When radium lanthanum bismuth oxide (Ra2LaBiO6) (space group R-3, no. 148) is calculated with r2SCAN, the calculated energy gap is 2.74 eV.
When CaBe2AsP (space group P2/m, no. 10) is calculated with HSE06, the calculated energy gap is 1.19 eV.
When Ca2Cr2O5 (space group Ima2) is calculated with r2SCAN+U+rVV10, the calculated energy gap is 1.04 eV.
When lithium aluminum disulfide (LiAlS2) (space group P41212, no. 92) is calculated with r2SCANh, the calculated energy gap is 4.92 eV.
When cesium lithium gallium oxide (Cs2Li3GaO4) (space group Ibam, no. 72) is calculated with r2SCAN, the calculated energy gap is 4.63 eV.
We ran r2SCAN+rVV10 on lithium aluminum telluride (LiAlTe2) (space group Cc, no. 9) and found that its calculated energy gap is 2.74 eV.
When SrCaPb (space group Pnma) is calculated with r2SCAN+rVV10, the calculated energy gap is 0.55 eV.
We ran HSE06 on LiTaOCl4 (space group C2/m, no. 12) and found that its calculated energy gap is 3.84 eV.
When beryllium iron nitride (BeFeN2) (space group Pna21, no. 33) is calculated with HSE06, the calculated energy gap is 0.00 eV.
We ran HSE06 on AcOBr (space group P4/nmm) and found that its calculated energy gap is 5.46 eV.
When yttrium zirconium antimonide (YZrSb) (space group I4/mmm, no. 139) is calculated with r2SCAN+rVV10, the calculated energy gap is 0.00 eV.
We ran HSE06 on 6H-cesium manganese fluoride and found that its calculated energy gap is 5.74 eV.